Simulation summary

- trigonal RhAgCu (space group #156): PET-OMat-S (machine-learned potential) shear modulus (Hill average) 53.95 GPa, Young's modulus (Hill average) 144.2 GPa, elastic constant C11 249.4 GPa, elastic constant C12 112.8 GPa, elastic constant C13 91.40 GPa, elastic constant C33 235.8 GPa
- hexagonal Au2AgGe (space group #187): PBEsol mean Fermi velocity 8.266 10⁵ m/s
- Sc2S2Se (space group I-4m2), at 1.5 GPa: LDA change in volume -1.960 %
- In2BSbAs2 (space group Imm2): HSE06 calculated smallest direct gap 0.873 eV
- orthorhombic SnAl2 (space group #71), biaxially strained by +1.6% in the (010) plane: PET-OMAD-S (machine-learned potential) volume 20 Å³ per atom
- tetragonal BaMgSn2O6 (space group #123): PBEsol volume 13 Å³ per atom
- rhombohedral Sr3MgPtO6 (space group #167): PBEsol calculated smallest direct gap 2.542 eV
- orthorhombic HgIn2Se4 (space group #39): PBEsol density 6.285 g/cm³, mean distance to the nearest neighbour 2.594 Å, lattice constant a 8.257 Å, lattice constant b 8.266 Å, lattice constant c 11.55 Å, mean distance from the Hg site to its 4 nearest neighbours 2.661 Å [expt.: HgIn2Se4 (defect chalcopyrite, I-4): density 6.3 g/cm³]